When ordered GaAs0.4Sb0.6 (No. 160) (ε_biax = -2% in the (0001) plane) is calculated with SevenNet-l3i5+D3(BJ) (machine-learned potential), the V/N is 25 Å³/atom.